Calculated properties

[DFT-PBEsol] ScSb3Se4Te2, freestanding sheet, uniaxially strained in-plane by +3%, normal to a shortest lattice vector, remaining dimensions unchanged: electron band mass = 0.17 mₑ
[WC] MnGaSbS (#160) (remark: not the ground state; doubtful: it includes the strain energy of another functional's geometry): ΔH_f = -0.20 eV/atom
[DFT (LDA)] GaBN2 (#156), -1% isotropic strain within the (0001) plane (remark: doubtful): electron band mass = 0.52 mₑ
[PET-OMat-S (machine-learned potential)] Fe7Pb (#139): Voigt–Reuss–Hill shear modulus = 54.55 GPa, Hill-averaged Young's modulus = 142.2 GPa, stiffness matrix element C11 = 199.2 GPa, stiffness matrix element C12 = 56.96 GPa, stiffness matrix element C13 = 104.4 GPa, stiffness matrix element C33 = 152.2 GPa